Simulation summary

r²SCAN ΔSCF on r²SCAN+rVV10 geometries run on clean NiAl(110), Cl atom (bonded to Al and 2 Ni of the surface) of reacted SiCl4 (split into Cl3Si (on Al and Ni) and Cl (on Al and Ni)), surface coverage 1.08 nm⁻² (remark: not checked against measurements; other products may be lower) finished: Cl 2p3/2 core-level shift (CLS) from Cl bound to Si in gas-phase SiCl4 after conversion to the vacuum scale by adding the adsorbate-free surface's work function = -3.01 eV, Cl 2p3/2 BE shift, initial-state part (adsorbate-free surface WF added, reference: Cl bonded to Si in gas-phase SiCl4) = 0.29 eV, Cl 2p3/2 BE shift due to final-state effects, referenced to Cl bound to Si in SiCl4 vapor (WF of the adsorbate-free surface added to the BE) = -3.30 eV
RPBE//r²SCAN+rVV10 run on AlN(0001) surface with 3/4 ML NH2 and 1/4 ML NH3 atop Al, after substitution of Br for 9.0 NH2 per nm², removal of one surface atom as AlBr3(g), 1.00 nm² surface cell (remark: not checked against measurements; a rebuilt layer, which a real surface needn't reach; an upper bound; the polar slab has an unscreened field) finished: E_rem, lowest value among the sites found, any ligands sourced from the surface = -0.08 eV